First-principles data

Calculations on BaTiGa4 in P6/mmm with PET-OMat-S (machine-learned potential) yield a bulk elastic modulus of 53 GPa.
With PET-OMat-S (machine-learned potential), we obtain for Co3CdO4 in P-4m2, No. 115 (remark: not the ground state) a bulk elastic modulus of 116 GPa.